Calculated properties

[r²SCAN+U] CuMoO₂ (space group #166), temperature: 300: Γ_4ph/Γ_total of heat-carrying phonons at 300 K (r2SCAN+U, BTE) = 17.8 %, r2SCAN+U BTE phonon MFP at 50% thermal conductivity accumulation at 300 K = 50.9 nm
[r²SCAN+U] Cu₅O₈V₂ (space group #2), temperature: 300: Γ_4ph/Γ_total of heat-carrying phonons at 300 K (r2SCAN+U, BTE) = 24.5 %, r2SCAN+U BTE phonon MFP at 50% thermal conductivity accumulation at 300 K = 8.6 nm
[r²SCAN+U] CdZnNi2Pt2O8 (space group C2221), temperature: 300, grain: 50: Γ_4ph/Γ_total of heat-carrying phonons at 300 K (r2SCAN+U, BTE) = 3.5 %, r2SCAN+U BTE phonon MFP at 50% thermal conductivity accumulation at 300 K = 172.0 nm, fraction of bulk lattice thermal conductivity retained at a grain size of 50 nm (300 K, r2SCAN+U) = 31 %
[r²SCAN+U] NiO₂Zn (space group #123), temperature: 300: Γ_4ph/Γ_total of heat-carrying phonons at 300 K (r2SCAN+U, BTE) = 12.0 %, r2SCAN+U BTE phonon MFP at 50% thermal conductivity accumulation at 300 K = 214.4 nm, relative increase in r²SCAN+U κph at T = 300 K with isotope scattering switched off = 1.9 %